First-principles data

1. bare monoclinic HfO2(001), C atom (bonded to 3 H and C; 2.1 Å above the adsorbate-free surface's top heavy atom; one of 2 alike) of intact adsorbed AlEt3, coverage 0.95 per nm²: HSE06 ΔSCF on r2SCAN+rVV10 geometries (remark: its lab check passed, but had no case like this; the surface is metastable, as it has a lower form; at best metastable, as a reacted form is lower) core-level C 1s binding energy (from the vacuum level of the adsorbate-free surface, calibrated to one measured line) 289.77 eV